Simulation summary

monoclinic HfTa2Mo2WC6 (space group Pm) | LDA (remark: doubtful: it includes the strain energy of another functional's geometry) | energy of mixing from HfTa2Mo3C6 and HfTa2W3C6 in the Pm structure: -2.359 meV/atom